First-principles data

interstitial N at the Σ5 (210)[001] symmetric tilt grain boundary in fcc Cu, one N atom per 0.14 nm² of boundary, pulled along its normal at 0 K with the lateral lattice held, 30-site bicrystal 3.6 Å across at its narrowest with boundaries 12 Å apart
functional: PBEsol
remark: not checked against measurements; the boundary with N gave way in part first, so it may depend much on the loading steps
change in the ideal tensile strength from the clean boundary's: -17.5 %